* LiBSe2 (I-42d), -1.5% strain along the [001] axis, no transverse cell relaxation: DFT (PBEsol) mean electron effective mass 0.39 m_e
* C10H14O4Pt (P-1), -0.8% biaxial strain in the (001) plane: HSE06+D3 mean electron effective mass 2.33 m_e
* Y6WO12 (R-3), under uniaxial strain of +1% in the [0001] direction: DFT (r2SCAN) (remark: doubtful) mean electron effective mass 5.97 m_e
* SO3 (P21/c), sheared by +2.25% between the [001] and [010] axes: optB88-vdW mean electron effective mass 1.35 m_e
* Cs2AgBiBr6 (Fm-3m): DFT (LDA) mean electron effective mass 0.27 m_e
* C14H12Br4 (P-1), at 0.5 GPa: HSE06+D3 mean electron effective mass 1.02 m_e
* Al4CO4 (Cmc21), (001) plane strained biaxially by +1%: DFT (r2SCAN) mean electron effective mass 0.39 m_e
* LaInS2 (R-3m), at 1.5 GPa: hybrid DFT (HSE06) mean electron effective mass 0.95 m_e
* ZnO (P3m1), (0001) plane strained biaxially by +3.6%: r2SCAN+D3(BJ) mean electron effective mass 0.18 m_e; vs lab value: unstrained ZnO (P63mc): electron mass = 0.24 m_e (298 K)
* TiAlTa2O8 (I-4), fixed YAlTa2O8 cell: DFT (r2SCAN) (remark: doubtful) mean electron effective mass 2.30 m_e
* Ga2S2Te (I41md), +1% strain along the [100] axis, no transverse cell relaxation: hybrid DFT (HSE06) (remark: doubtful) mean electron effective mass 0.43 m_e
* SrCaCu4O4 (I-4m2), +4.5% shear strain between [100] and [001]: DFT (PBEsol) mean electron effective mass 0.26 m_e
* NaSrRhF6 (P312), (0001) plane strained biaxially by +1.6%: hybrid DFT (HSE06) (remark: doubtful) mean electron effective mass 4.26 m_e
* C6H10S2 (P21/c), (001) plane strained biaxially by +1.5%: HSE06+D3 mean electron effective mass 0.89 m_e
* CBr3F (Pnma): r2SCAN+D3(BJ)+SOC (remark: doubtful) mean electron effective mass 1.51 m_e
* HfZrSnS6 (R-3): SOGGA11 mean electron effective mass 0.59 m_e